First-principles data

monoclinic CuLaTeSe(111̄) (P2₁/c), Te termination above Cu / r2SCAN+rVV10 / surface formation energy 0.60 J/m^2
orthorhombic CoHfP(210) (Pnma), P termination above Hf / r²SCAN / isotropic part of the surface stress tensor (positive for tension) 2.2 N/m
rhombohedral Sc₄Ba₃O₉(022̄7) (R3̄m), Ba (out of Sc4Ba3O9) termination above Ba2Sc4O9 (out of Sc4Ba3O9) and Sc4Ba3O9 / r²SCAN / filled surface-state position with respect to the VB maximum 0.18 eV / energy separation of unfilled surface states below the conduction-band bottom 1.16 eV / isotropic part of the surface stress tensor (positive for tension) 1.3 N/m
CuAl2-type In₂Ag(101), In termination above Ag / r²SCAN / surface formation energy 0.57 J/m^2
trigonal Cd₅TeSe₄(112̄0) (P3m1), Cd₅TeSe₄ termination above Cd₅TeSe₄ / r2SCAN+rVV10 / surface formation energy 0.39 J/m^2
tetragonal Bi₂GdO₄Cl (P4/mmm), point defect v_Gd⁰, Gd-rich conditions / r²SCAN / change in total magnetization 6 Bohr magnetons
rhombohedral Sr₃GeN₃(0001) (R3̄), 3 Sr termination above Ge / r²SCAN / electron work function 2.26 eV
orthorhombic sodium trithiophosphate(100) (Cmc2₁), Na termination above S, from the bulk band edges / HSE / conduction band minimum below the vacuum level 1.90 eV
rhombohedral holmium aluminium borate(011̄2) (R32), O termination above HoBO (out of HoAlB₂O₂) and O, from the bulk band edges / r²SCAN (remark: 4f levels left out) / conduction band minimum below the vacuum level 1.27 eV
cubic Laves phase Co₂Sc(100), half a layer of Sc termination above 2 Co / r²SCAN / μ_loc (topmost Sc atoms) 0.44 Bohr magnetons / μ_loc (topmost Co atoms) 1.67 Bohr magnetons
tetragonal Zr₂BiO₂(101) (I4/mmm), half a layer of Bi termination above O / r²SCAN / outward shift δz of outer Bi atoms with respect to mid-slab -0.01 Å
Ba2InRuO6 (P-3m1), (0001) surface, ending in half a plane of In over 3 O / r²SCAN / surface formation energy 1.20 J/m^2